Calculated properties

Crystal; Space group; System; Functional; Remark; Substitution energy [eV]
TiNbCo4; #216; Ru substituting for Co (RuCo), 1 of 16 replaced; r²SCAN+rVV10; doubtful: it includes the strain energy of another functional's geometry; -0.11